formula & space group & case & theory & near-Fermi-level density of states (DOS, window half-width ≈ 0.2 eV) [states/eV per atom] \\
\hline
rammelsbergite (nickel diarsenide) & - & +1.6% biaxial strain in the (001) plane & r2SCAN+rVV10 & 0.379 \\
monoclinic Ti$_{4}$CN$_{3}$ & C2/m, no. 12 & -1.2% biaxial strain in the (001) plane & DFT-LDA & 0.357 \\